Computed values

At the RPBE//rev-vdW-DF2 level, *CH2CH2CHC → *CHCH2CHC + *H over Ir(211) shows an energy barrier for the surface reaction from the adsorbed initial state of 0.33 eV.
At the r²SCAN+rVV10//rev-vdW-DF2 level, the reaction SiFI* → SiI* + F* on Ni-terminated δ-Ni2Si(100) (axes b < a < c) (remark: the same calculation in rev-vdW-DF2 missed its lab check; an adsorbate has partly split) shows an energy barrier for the surface reaction from the adsorbed initial state of 1.39 eV.
At the r²SCAN+rVV10//rev-vdW-DF2 level, the surface dissociation step Ti(NH3)I4* + * → Ti(NH2)I4* + H* on N/Ti-terminated TiN(100) (remark: the same calculation in rev-vdW-DF2 missed its lab check) shows an energy barrier for the surface reaction from the adsorbed initial state of 1.76 eV.
According to optB88-vdW//rev-vdW-DF2, *OBO → *BO + *O over Rh(211) (remark: the same calculation in rev-vdW-DF2 missed its lab check; the barrier may be too low, as DFT didn't follow the whole path) has an energy barrier for the surface reaction from the adsorbed initial state of 1.57 eV.
At the RPBE//rev-vdW-DF2 level, the reaction SiH2N(C(CH3)(NCH3))(CH3)* → Me-amd* + SiH2* on Ru(10-11) (Me-amd: N,N'-dimethylacetamidinate) shows an energy barrier for the surface reaction from the adsorbed initial state of 0.53 eV.
According to optB88-vdW//rev-vdW-DF2, AlH2(N(CH3)3)(ads) → AlH(N(CH3)3)(ads) + H(ads) on RhAl(110) (Al/Rh-terminated) (remark: the same calculation in rev-vdW-DF2 missed its lab check) has an energy barrier for the surface reaction from the adsorbed initial state of 0.09 eV.
According to RPBE//rev-vdW-DF2, acac* → CH3CCHC(CH3)O* + O* on the Mo(110) surface (acac: acetylacetonate) has an energy barrier for the surface reaction from the adsorbed initial state of 0.46 eV.
At the optB88-vdW//rev-vdW-DF2 level, the surface dissociation step AlFI* + * → AlI* + F* on Al/Ir-terminated IrAl(110) (remark: the same calculation in rev-vdW-DF2 missed its lab check) shows an energy barrier for the surface reaction from the adsorbed initial state of 1.02 eV.
At the r²SCAN+rVV10//rev-vdW-DF2 level, the reaction Co(Me-amd)2* → Co(Me-amd)* + Me-amd* on Al/Co-terminated CoAl(110) (Me-amd: N,N'-dimethylacetamidinate) (remark: the same calculation in rev-vdW-DF2 missed its lab check; the energy of spin polarization is rev-vdW-DF2's; may be bound too weakly, as this method favours another spin; DFT didn't follow the whole path; the slab's lower magnetic state isn't used) shows an energy barrier for the surface reaction from the adsorbed initial state of 0.54 eV and a TS energy vs. gas-phase reactant of -3.38 eV.
According to RPBE//rev-vdW-DF2, the reaction HN(CH3)2* → N(CH3)2* + H* on Si-terminated tetragonal MoSi2(112) precovered with 2.4 N(CH3)2 per nm² (periodic surface cell of 1.24 square nanometres) has an energy barrier for the surface reaction from the adsorbed initial state of 1.17 eV, an Ea of the reverse step, with the products adsorbed apart as the reference of 1.41 eV and a ΔETS relative to the clean surface (gas-phase reference for both) of 0.51 eV.
At the RPBE//rev-vdW-DF2 level, the reaction Mo(HBr)(NH)Br2* → Mo(NH)Br2* + HBr* on Mo/N-terminated β-Mo2N(001) (remark: the saddle has no imaginary mode on a rigid slab) shows an energy barrier for the surface reaction from the adsorbed initial state of 0.24 eV.
At the optB88-vdW//rev-vdW-DF2 level, the reaction AlH(CH3)2F* → AlH(CH3)F* + CH3* on Al-terminated γ-TiAl(110) (remark: the same calculation in rev-vdW-DF2 missed its lab check; further bonds break past the saddle) shows an energy barrier for the surface reaction from the adsorbed initial state of 0.33 eV.
At the optB88-vdW//rev-vdW-DF2 level, the splitting of an adsorbed N2 molecule into 2 N adatoms on Ni(111) (remark: the same calculation in rev-vdW-DF2 missed its lab check) shows an energy barrier for the surface reaction from the adsorbed initial state of 2.05 eV and a TS energy vs. gas-phase reactant of 1.52 eV.
At the rev-vdW-DF2 level, the reaction Ta(CH3)3Cl2* → Ta(CH2)(CH3)2Cl2* + H* on N-terminated ε-TaN(10-11) (remark: this method missed its lab check; it probably has a faster way to split) shows an energy barrier for the surface reaction from the adsorbed initial state of 0.42 eV and a TS energy vs. gas-phase reactant of -3.04 eV.
According to r²SCAN+rVV10//rev-vdW-DF2, the reaction Sc(acac)* → Sc(CH3C(O)CHC(CH2)O)* + H* on Al/Sc-terminated Al3Sc(111) (acac: acetylacetonate) (remark: the same calculation in rev-vdW-DF2 missed its lab check) has an energy barrier for the surface reaction from the adsorbed initial state of 0.86 eV.
According to r²SCAN+rVV10//rev-vdW-DF2, the reaction MoCl4* → MoCl3* + Cl* on Si-terminated Mo3Si(110) (remark: the same calculation in rev-vdW-DF2 missed its lab check; it probably has a faster way to split) has an energy barrier for the surface reaction from the adsorbed initial state of 0.12 eV and a TS energy vs. gas-phase reactant of -2.86 eV.
At the rev-vdW-DF2 level, the reaction C2H4* → 2 CH2* on Si-terminated C49-TiSi2(021) (axes a < c < b) (remark: this method missed its lab check) shows an energy barrier for the surface reaction from the adsorbed initial state of 0.77 eV and a TS energy vs. gas-phase reactant of -0.41 eV.
At the RPBE//rev-vdW-DF2 level, the reaction CuO(Cp)* → Cu(Cp)* + O* on Cu(111) (remark: the saddle has no imaginary mode on a rigid slab) shows an energy barrier for the surface reaction from the adsorbed initial state of 0.20 eV.
At the r²SCAN+rVV10//rev-vdW-DF2 level, the reaction SiHCl* → SiCl* + H* on Ru/Si-terminated CsCl-type RuSi(110) (remark: the same calculation in rev-vdW-DF2 missed its lab check) shows an energy barrier for the surface reaction from the adsorbed initial state of 0.33 eV.
According to r²SCAN+rVV10//rev-vdW-DF2, cyclo[C(CH3)CH2CH2CH2CH]* + * → cyclo[C(CH3)CH2CH2CHCH]* + H* over Pt(111) (remark: the same calculation in rev-vdW-DF2 missed its lab check) has an energy barrier for the surface reaction from the adsorbed initial state of 0.64 eV and a TS energy vs. gas-phase reactant of -1.32 eV.
At the RPBE//rev-vdW-DF2 level, the reaction RhF4* → RhF3* + F* on Si-terminated MnP-type RhSi(011) (axes b < a < c) (remark: the saddle is mainly another motion than the bond's breaking; further bonds break past the saddle) shows an energy barrier for the surface reaction from the adsorbed initial state of 0.05 eV.
According to optB88-vdW//rev-vdW-DF2, the reaction SiIN(C(CH3)(NCH3))(CH3)* → SiN(C(CH3)(NCH3))(CH3)* + I* on Si-terminated CoSi2(111) (remark: the same calculation in rev-vdW-DF2 missed its lab check) has an energy barrier for the surface reaction from the adsorbed initial state of 0.77 eV.
At the r²SCAN+rVV10//rev-vdW-DF2 level, the reaction HCl* → Cl* + H* on Co/Si-terminated CoSi(100) precovered with 8.5 Cl per nm² (periodic surface cell of 1.17 square nanometres) (remark: the same calculation in rev-vdW-DF2 missed its lab check on clean surfaces' barriers; the surface itself rearranges; the slab's lower magnetic state isn't used) shows an energy barrier for the surface reaction from the adsorbed initial state of 0.77 eV and a TS energy vs. gas-phase reactant of 0.54 eV.
According to r²SCAN+rVV10//rev-vdW-DF2, surface decomposition of TaBr3* to TaBr2* + Br* on the Si termination of TaSi2(10-12) (remark: the same calculation in rev-vdW-DF2 missed its lab check; the surface itself rearranges) has an energy barrier for the surface reaction from the adsorbed initial state of 0.39 eV.